First-principles data

| crystal | symmetry | case | theory | remark | result |
|---|---|---|---|---|---|
| tetragonal KHF₂ | - | interstitial Li (Liᵢ) | HSE | - | (+/0) CTL above the VBM 9.18 eV; (+/0) CTL below the CBM 0.22 eV |
| GdTi₀.₂₅Al₀.₇₅O₃ | Pnma | randomly substituted solid solution | r2SCAN+U | - | mixing energy 16.0 meV per atom; alloy interaction parameter 0.427 eV per shared site; total spin moment per atom 1.35 μ_B/atom; density ρ 7.31 g/cm^3; volume in excess of the Vegard's law prediction 0.5 % |
| KGeH3 | P21/m | interstitial K, in equilibrium with the phases into which the crystal would decompose | r2SCAN with HSE06 band edges | - | ΔH_f (E_F = E_VBM + E_g/2) 0.96 eV |
| LaTaO4 | C2/c | (110) surface, ending in LaO over O, from the bulk band edges | HSE | - | valence band maximum below the vacuum level 5.78 eV |
| Ga7AlP8 | F-43m | P vacancy, site 16e at 0.88 0.88 0.88 | r2SCAN with HSE06 band edges | further charges may be stable | N_unpaired (q = +3) 0.00; N_unpaired (q = +1) 0.00; N_unpaired (q = 0) 1; N_unpaired (q = -1) 0.00; N_unpaired (q = -3) 0.00 |
| YSeF | P21/m | interstitial H, in the growth that favours it most | r2SCAN with HSE06 band edges | - | E_f(q = +1, E_F = E_VBM) 0.32 eV; E_f(q = 0, E_F = E_VBM) 2.73 eV; E_f(q = -1, E_F = E_VBM) 3.62 eV; E_f(q = -2, E_F = E_VBM) 6.91 eV; E_f(q = -3, E_F = E_VBM) 10.65 eV |
| cristobalite-type GeO₂ | P4₁2₁2 | O interstitial (Oᵢ) | r2SCAN with HSE06 band edges | - | (2+/+) CTL above the VBM 0.80 eV; (2+/+) CTL below the CBM 4.65 eV; (+/0) CTL above the VBM 1.61 eV; (+/0) CTL below the CBM 3.84 eV; (0/-) CTL above the VBM 3.58 eV; (0/-) CTL below the CBM 1.87 eV |
| La₃CuSnSe₇ | P6₃ | N incorporated on the Se sublattice (N_{Se}), 2b site (1/3, 2/3, 0.19) | r2SCAN+rVV10 with HSE06 band edges | further charges may be stable | E_ZPL (electron capture, initial charge 0) 1.60 eV; lattice relaxation energy for electron capture by the 0 charge state 0.30 eV; average phonon energy for electron capture in charge state 0 17 meV; lower bound on the Huang–Rhys factor S for electron capture in charge state 0 18.0; classical NMP barrier (e⁻ capture, initial charge state 0) 1.38 eV; vertical emission energy for radiative electron capture by the 0 state 1.30 eV |